First-principles data

CdSbS2Cl (space group #62), temp. 300 K; r2SCAN; median MFP of heat-carrying phonons 9.4 nm; κ-weighted median phonon speed 1.8 km s⁻¹; median τph (heat carriers) 4.7 ps
BeCdGe2P4 (space group #82), mobile holes (h⁺); HSE06 with spin–orbit coupling; thermopower S with 1e+18 carriers/cm³ at 900 K 667 μV K⁻¹; thermopower S with 1e+19 carriers/cm³ at 900 K 470 μV K⁻¹; thermopower S with 1e+20 carriers/cm³ at 900 K 282 μV K⁻¹; thermopower S with 1e+21 carriers/cm³ at 900 K 130 μV K⁻¹